PBEsol at r2SCAN's lattice predicts that Ge on a lattice site next to H at an interstitial site in Si (charge -1, C3v symmetry, local vibrational mode: the highest of 2, mainly a stretch of Si-H) (remark: rough, as the stretch pulls hard on its neighbours) has a harmonic mode frequency ω (64-site supercell, Brillouin zone sampled at one point) of 1187 cm⁻¹.